First-principles data

r2SCAN+rVV10 gives a substrate-free HfO$_2$ film 4 cation layers thick, cut parallel to the (011) plane of the monoclinic P21/c crystal (clean slab) (remark: the same calculation in HSE06 missed its lab check; the k-mesh can miss a band edge) an E$_{vac}$ − E$_{VBM}$(bulk) averaged over both surfaces of 6.39 eV.
r2SCAN+rVV10 predicts that fluorinated monoclinic ZrO$_2$(001) at 7.5 bridging F per square nanometre, following adsorption of 7.5 HF per square nanometre (surface unit cell of 1.07 nm²) (remark: a rebuilt layer, which a real surface needn't reach) has a mean atoms-in-molecules (AIM) charge by Bader partitioning for added F with Zr coordination number 1 of -0.74 e and a mean length of the F-Zr bonds formed by added F with Zr coordination number 1 of 1.996 angstrom.
ωB97M-V/SMD//B3LYP-D4 predicts that the aqueous oxidation of the Si-H bond of Si(NH2)3-H (a cluster model of hydrogen-rich nitride or polysilazane) by H2O2 (3 more waters included explicitly, 1 mol dm⁻³ etchant, oxidation proceeds stepwise) (remark: this method missed its lab check; probably overstates the barrier, as another protonated group would leave first) has a gas-phase electronic energy term in the Gibbs free energy barrier ΔG‡ at 25 °C of 79.4 kJ/mol, an implicit-solvent correction to the activation free energy at 25 °C of -18.7 kJ/mol, a zero-point energy contribution to the Gibbs free energy of activation at 25 °C of 0.5 kJ/mol, a thermal enthalpy contribution to the Gibbs free energy of activation at 25 °C of -4.0 kJ/mol and a −TΔ‡S (25 °C) of 8.6 kJ/mol.
DD-RSH-CAM predicts that substitutional germanium on the barium site (Ge$_{Ba}$) in tetragonal perovskite TiBaO$_3$ (remark: the perfect host is probably unstable at 0 K; a charge may not be stable) has a PL band width W(300 K) for hole capture by the +1 state of 0.74 eV.
optB88-vdW on rev-vdW-DF2 geometries predicts that an ordered monolayer of the thiol C2H6S (R-SH → RS* + ½ H2, R = ethyl) on bare Au(111) (remark: this kind of calculation missed its lab check; without the metal adatoms that real thiolates bind; without the herringbone reconstruction) has a surface density that minimises the energy per adsorbed molecule (3.92, 4.58 and 5.49 compared) of 4.58 molecules/nm².
CCSD(T) with measured sublimation enthalpies gives the reaction Ir(C2H4)2Cp(g) + 19/2 H2(g) → Ir(s) + C2H4(g) + 7 CH4(g) an enthalpy change of the reaction at 298 K of -7.16 eV.
harmonic transition-state theory on optB88-vdW//rev-vdW-DF2 gives CH$_3$I(a) → CH$_3$(a) + I(a) on the Mo(110) facet (remark: the same calculation in rev-vdW-DF2 missed its lab check on barriers) a log10 k$_{fwd}$ (s⁻¹) at 200 °C of 10.6, a log10 k$_{fwd}$ (s⁻¹) at 300 °C of 11.0, a log10 k$_{fwd}$ (s⁻¹) at 400 °C of 11.3, a log10 k$_b$ (s⁻¹ per site, unit coverages) at 300 °C of -7.3 and a log10 of the reaction probability per gas-surface collision at 300 °C of 0.0.
transition-state theory on HSE06-D3(BJ)//r2SCAN+rVV10 predicts that bis(tert-butylimido)bis(dimethylamido)molybdenum adsorbed on a full inhibitor layer of aniline (bound by aniline + OH* → C6H6N* + H2O; 4.5 per nm²), less one molecule per cell, on amorphous Al$_2$O$_3$ surface with an OH density of 7.2 nm⁻² (10 Pa gas pressure, 1.11 nm² cell) (remark: not checked against measurements; crowded by its periodic images; one patch of a glass that a learned potential made; the slab has a lower form; with estimated vibrations) has a log₁₀ of the equilibrium fractional surface coverage of the undissociated molecule at 250 °C, reactions excluded of -7.9.
r2SCAN ΔSCF on r2SCAN+rVV10 geometries predicts that a C atom (bonded to 3 H and C) of gaseous ethylbenzene (PhEt) (single molecule in vacuum) has a C 1s XPS binding energy on the vacuum scale with single-line experimental calibration of 290.45 eV, a C 1s CLS relative to C coordinated to 4 H in an isolated CH$_4$ molecule of -0.39 eV, a C 1s binding-energy shift excluding final-state relaxation, relative to C coordinated to 4 H in gaseous CH$_4$ of 0.35 eV and a final-state relaxation contribution to the C 1s chemical shift from carbon bonded to 4 hydrogen atoms in the free CH$_4$ molecule of -0.74 eV.
optB88-vdW//rev-vdW-DF2 gives PH$_3$ adsorbed on the Al/Ni termination of NiAl(110) (remark: the same calculation in rev-vdW-DF2 missed its lab check) a ΔE$_{ads}$ (negative for stable adsorption) of -0.89 eV.
HSE06 on r2SCAN geometries gives an O atom (bonded to 4 Zn; 3.48 Å from the defect) at an O vacancy (charge +2; the missing O was bonded to 4 Zn; nearest metals Zn at 2.3 Å, Zn at 2.7 Å, Zn at 2.8 Å, Zn at 3.4 Å and Zn at 3.7 Å) in amorphous GaZnO_x (Ga/Zn = 1/5) (remark: such values missed their lab check; a learned potential made the glass) a ¹⁷O quadrupole coupling C_Q (eQV_zz/h) of 2.16 MHz.
optB88-vdW//rev-vdW-DF2 gives TaF$_5$* → TaF$_4$* + F* on the N-terminated ε-TaN(10-11) surface (remark: this method puts whole depositions too far uphill) a ΔE$_{rxn}$ (species adsorbed separately) of -1.05 eV.
r2SCAN gives an O atom (bonded to 3 In; 2.69 Å from the defect) at an O vacancy (charge 0; the missing O was bonded to 2 In, 1 Ga and 1 Zn; nearest metals In at 1.4 Å, Ga at 1.7 Å, Zn at 2.5 Å, In at 2.5 Å and In at 3.7 Å) in amorphous phase of In-Ga-Zn-O with 3:1:1 cation stoichiometry (remark: such values missed their lab check; a learned potential made the glass) a ¹⁷O quadrupole coupling C_Q (eQV_zz/h) of 5.63 MHz and a η$_Q$ of 0.77.
r2SCAN+rVV10//rev-vdW-DF2 gives SiCl₂CH₃(ads) → SiClCH₃(ads) + Cl(ads) on TiSi(210) (Si termination, b < c < a setting) (remark: the same calculation in rev-vdW-DF2 missed its lab check) an activation energy (E$_a$) relative to the adsorbed reactant state of 0.17 eV.
optB88-vdW//r2SCAN+rVV10 gives the reaction O-H* + SiMe3(OMe) → O-SiMe3* + MeOH (SiMe3(OMe) = methoxytrimethylsilane) on amorphous SiO$_2$ surface with an OH density of 4.1 nm⁻² (1.45 nm² surface unit cell) (remark: r2SCAN+rVV10 missed its lab check on barriers; one patch of a glass that a learned potential made; the slab has a lower form) an activation barrier from the adsorbed state of 1.50 eV and an E$_{TS}$ − E(separated reactants) of 0.25 eV.
transition-state theory on optB88-vdW//r2SCAN+rVV10 predicts that the reaction MoO2Cl2 → MoO2Cl* + Cl* at a full inhibitor layer of acetic acid (bound by AcOH → C2H3O2* + ½ H2; 6.7 per nm²), less one molecule per cell, on clean copper (111) surface (10 Pa gas pressure, 1.48 nm² cell) (remark: not checked against measurements; from a constrained structure, not a true saddle; the inhibitors move aside, over an unknown barrier; the product can fall back, so it assumes a further step that takes 1 s; the top may be a constrained point on the way into the layer; with estimated vibrations) has a lg(r$_{net}$ / s⁻¹) per site, competing pathways excluded, T = 250 °C of -4.5, a lg(r$_{net}$ / s⁻¹) per site, competing pathways excluded, T = 400 °C of -6.4 and a lg(r$_{net}$ / s⁻¹) per site, competing pathways excluded, T = 550 °C of -7.5.